Simulation summary

Compound & Case & Method & Remark & Nearest surface Ta distance from adsorbate Si [angstrom] & Nearest surface Ta distance from adsorbate H [angstrom] & Maximum Si-H bond length within the adsorbate [angstrom] & Largest Si-Si bond length inside the adsorbate [angstrom] \\
\hline
adsorbed SiH$_{3}$SiH$_{2}$SiH$_{2}$ on Si-terminated TaSi$_{2}$(10-12) carrying 17.7 pre-adsorbed Ta per nm² & 1.53 nm² surface supercell & rev-vdW-DF2 & a bond is so stretched that an adsorbate may be little more than its pieces; an adsorbed state may be short-lived; the layer has a lower arrangement that the search missed & 2.59 & 1.95 & 1.80 & 2.38 \\